DFT results

* orthorhombic IrPtSi (301) in Pnma: r²SCAN surface energy σ 2.20 J/m²
* Ruddlesden-Popper Sr2HfO4 in I4/mmm, (110) surface: r²SCAN surface energy σ 1.07 J/m²
* monoclinic Th2TlC2Te2 (001) in C2/m, alternate slab termination: r²SCAN+rVV10 surface energy σ 0.55 J/m²
* RbNaPd4P4 in Amm2, (100) surface, another cut: r²SCAN surface energy σ 0.44 J/m²
* monoclinic sodium azide (NaN3) in C2/m, (100) surface plane: r²SCAN+rVV10 surface energy σ 0.32 J/m²
* MoPt2-type VPt2 (013): PBE surface energy σ 2.03 J/m²
* trigonal CaPtAl4Si2 (10-10) in P-3m1: r²SCAN (remark: perhaps lowered by a distortion) surface energy σ 1.09 J/m²
* hexagonal Ag3Hg3Sn4O12 (0001) in P-62m: r²SCAN surface energy σ 0.19 J/m²
* rhombohedral Na2Bi3Te6 (01-18) in R-3m: r²SCAN surface energy σ 0.20 J/m²
* tetragonal La2Ni2Si (103) in I4/mmm, spin-restricted: r²SCAN (remark: perhaps lowered by a distortion) surface energy σ 0.38 J/m²
* LaHTe in P63/mmc, (10-12) surface: r²SCAN+rVV10 surface energy σ 0.90 J/m²
* tetragonal BaNiSn3 (112) in I4mm, spin-restricted: PBE surface energy σ 0.58 J/m²
* hexagonal Pd9P (21-30) in P-62m: r²SCAN surface energy σ 1.54 J/m²
* NbRh in Pmma, (100) surface: r²SCAN+rVV10 surface energy σ 2.61 J/m²
* Ta2B in Cmcm, (111) surface: r²SCAN surface energy σ 3.11 J/m²
* hexagonal YPt2Pb (10-12) in P63/mmc: r²SCAN+rVV10 surface energy σ 1.30 J/m²
* monoclinic AcPt2Pb2 (110) in P21/m: r²SCAN surface energy σ 0.71 J/m²
* tetragonal CaCuN (102) in P42/mmc: r²SCAN surface energy σ 1.40 J/m²
* orthorhombic HfZr2 (100) in Cmcm: r²SCAN surface energy σ 1.74 J/m²
* rhombohedral ScAlF6 (10-14) in R-3: r²SCAN+rVV10 surface energy σ 1.14 J/m²
* tetragonal LaReSi (001) in P4/nmm: r²SCAN surface energy σ 0.51 J/m²
* monoclinic barium disulfide (BaS2) in C2/c, (10-1) surface plane: r²SCAN+rVV10 surface energy σ 0.36 J/m²
* orthorhombic Yb2Th8Co5Ni3 (001) in Pmm2, spin-restricted: r²SCAN+rVV10 surface energy σ 1.22 J/m²
* tetragonal Ca2LaSiN (001) in P4/mmm: r²SCAN+rVV10 surface energy σ 1.07 J/m²
* cubic CaPb3 (221) in Pm-3m: PBE surface energy σ 0.47 J/m²
* tetragonal KNa2CuO2 (110) in I4mm: r²SCAN+rVV10 surface energy σ 0.62 J/m²
* ReB2 in P63/mmc, (0001) surface: r²SCAN surface energy σ 1.73 J/m²
* cubic ZrIr2Zn (111) in Fm-3m: r²SCAN surface energy σ 2.57 J/m²
* MgPt8Ag in C2/m, (001) surface: PBE surface energy σ 1.24 J/m²
* cubic Pt2CuAl (111) in Fm-3m: r²SCAN surface energy σ 1.76 J/m²
* orthorhombic La4Ru3Al5 (001) in Amm2: r²SCAN surface energy σ 1.16 J/m²
* rhombohedral KCoO2 (11-26) in R-3m, spin-restricted: r²SCAN+rVV10 surface energy σ 1.46 J/m²